Computed values

[an independent-particle absorption spectrum (r2SCAN, shifted to HSE06's gap)] cubic Ba4Zr3TeO12 (space group No. 229): computed optical absorption edge minus bandgap = 0.45 eV, birefringence at a wavelength of 589 nm = 0.000, RI at 589 nm = 2.25
[an independent-particle absorption spectrum (r2SCAN+rVV10, shifted to HSE06's gap)] hexagonal Al3NbO6 (space group No. 194): computed optical absorption edge minus bandgap = 0.34 eV, birefringence at a wavelength of 589 nm = 0.787, RI at 589 nm = 2.46
[an independent-particle absorption spectrum (r2SCAN, shifted to HSE06's gap)] LaSbS4 (space group I41/a): computed optical absorption edge minus bandgap = 0.37 eV
[an independent-particle absorption spectrum (r2SCAN, shifted to HSE06's gap)] GaAl3Te6 (space group Pm), gap: HSE06, wavelength: 589, thickness: 500: computed optical absorption edge minus bandgap = 0.32 eV, RI at 589 nm = 3.01, birefringence at a wavelength of 589 nm = 0.195